| Crystal | Symmetry | System | Functional | Result |
|---|---|---|---|---|
| monoclinic barium indium tantalum oxide (BaInTaO5) | C2/c | neutral In on the Ta site (In_Ta), 32-atom supercell, elemental reference states | PBEsol | E_form 9.34 eV |
| zinc metagermanate ilmenite | - | Mn substituting for Ge (Mn_Ge), sublattice concentration 1/8 | r2SCAN | net spin magnetisation per cell 3 Bohr magnetons; largest single-site spin moment (m_max) 2.633 Bohr magnetons |